Formula & Space group & Case & Method & Remark & Result \\
\hline
Ag5Ti & P4/mmm, #123 & - & WC & - & DOS near EF (about ±0.2 eV) 0.581 states/eV per atom; spin polarization near EF 3.22 %; highest spin magnetic moment among all atomic sites 0.979 μ_B \\
GaHf4GeB2 & P-6m2, #187 & - & r2SCAN & - & DOS near EF (about ±0.2 eV) 0.419 states/eV per atom; shear modulus (VRH average) 82.00 GPa; E_VRH 201.7 GPa; second-order elastic constant C11 237.1 GPa; second-order elastic constant C12 69.12 GPa; second-order elastic constant C13 77.73 GPa \\
RuNb5Ge2 & P-4m2, #115 & - & optB88-vdW & - & DOS near EF (about ±0.2 eV) 0.478 states/eV per atom \\
GaRu2La & Cmcm, #63 & on the lattice of LaRu2Si & PBEsol & - & DOS near EF (about ±0.2 eV) 0.725 states/eV per atom \\
Cu2BaO3 & Cmmm, #65 & +1% biaxial strain in the (001) plane, other dimensions held & vdW-DF-C09 & - & DOS near EF (about ±0.2 eV) 0.306 states/eV per atom \\
Bi4CdPd3Sr2 & P-4m2, #115 & - & LDA & doubtful & DOS near EF (about ±0.2 eV) 0.323 states/eV per atom \\
MnCdSi & P4/nmm, #129 & on the lattice of MgMnSi & PBEsol & - & DOS near EF (about ±0.2 eV) 0.507 states/eV per atom; spin polarization near EF -7.59 %; shear modulus (VRH average) 49.21 GPa; E_VRH 130.3 GPa; second-order elastic constant C11 189.4 GPa; second-order elastic constant C12 121.9 GPa \\
Ga4SSe5 & C2/m, #12 & on the lattice of In4SSe5 & r2SCAN & - & DOS near EF (about ±0.2 eV) 0.092 states/eV per atom \\
CoNi2Mn & I4/mmm, #139 & - & r2SCAN & - & DOS near EF (about ±0.2 eV) 0.797 states/eV per atom; avg. Fermi velocity vF 3.142 10⁵ m/s; spin polarization near EF -47.56 %; highest spin magnetic moment among all atomic sites 3.372 μ_B \\
SnNbSe4 & C2/m & - & revTPSS & - & DOS near EF (about ±0.2 eV) 0.456 states/eV per atom \\
Ni2Fe & P-3m1, #164 & - & r2SCAN & - & DOS near EF (about ±0.2 eV) 0.762 states/eV per atom; avg. Fermi velocity vF 4.154 10⁵ m/s; spin polarization near EF -65.20 %; highest spin magnetic moment among all atomic sites 2.994 μ_B \\
In2CuAu3 & P3m1, #156 & - & v2-sregTM & - & DOS near EF (about ±0.2 eV) 0.327 states/eV per atom \\
Ag4Nb & I4/m, #87 & - & TPSS & - & DOS near EF (about ±0.2 eV) 1.005 states/eV per atom \\
Ni3FeMn2 & P4/mmm, #123 & - & HSE06 & - & DOS near EF (about ±0.2 eV) 0.367 states/eV per atom; spin polarization near EF -42.27 %; highest spin magnetic moment among all atomic sites 3.774 μ_B \\
Zn4FeTi5 & P4/mmm, #123 & on the lattice of Zr5FeZn4 & LDA & - & DOS near EF (about ±0.2 eV) 0.796 states/eV per atom; spin polarization near EF 10.95 %; highest spin magnetic moment among all atomic sites 1.143 μ_B; MCA energy (positive for easy-axis anisotropy) 0.000 meV per atom; uniaxial magnetocrystalline anisotropy constant Ku (positive for easy axis) 0.002 MJ/m³; M_orb for the most magnetic atomic species 0.031 μ_B \\
Sn4CuPt3Ba2 & P-4m2, #115 & - & HISS+SOC & - & DOS near EF (about ±0.2 eV) 0.402 states/eV per atom \\
AgCuCo4 & P4/mmm, #123 & - & mBEEF & - & DOS near EF (about ±0.2 eV) 0.802 states/eV per atom; spin polarization near EF -67.22 %; highest spin magnetic moment among all atomic sites 1.884 μ_B \\
SnZnMn6N2 & P4/mmm, #123 & - & PBEsol & - & DOS near EF (about ±0.2 eV) 0.765 states/eV per atom; spin polarization near EF -28.38 %; highest spin magnetic moment among all atomic sites 1.077 μ_B; MCA energy (positive for easy-axis anisotropy) -0.013 meV per atom; uniaxial magnetocrystalline anisotropy constant Ku (positive for easy axis) -0.198 MJ/m³; M_orb for the most magnetic atomic species 0.022 μ_B \\
MgInSnBi & P4mm & - & BLYP & - & DOS near EF (about ±0.2 eV) 0.436 states/eV per atom; avg. Fermi velocity vF 8.032 10⁵ m/s \\
Au4Pd & Immm, #71 & - & AM05 & - & DOS near EF (about ±0.2 eV) 0.318 states/eV per atom \\
ε-manganese & - & at 10 GPa, started as hcp & MS1 & - & DOS near EF (about ±0.2 eV) 1.198 states/eV per atom; ΔH relative to P63/mmc 25.32 meV per atom \\
MoVB2 & Amm2, #38 & - & optB88-vdW & - & DOS near EF (about ±0.2 eV) 0.464 states/eV per atom; avg. Fermi velocity vF 4.448 10⁵ m/s \\
Ta2HfS2Se4 & P3m1, #156 & +4.5% biaxial strain in the (0001) plane, other dimensions held & TASK & - & DOS near EF (about ±0.2 eV) 0.593 states/eV per atom \\
Mo2W4Nb & Cm, #8 & +3% biaxial strain in the (001) plane, other dimensions held & LAK & - & DOS near EF (about ±0.2 eV) 0.364 states/eV per atom \\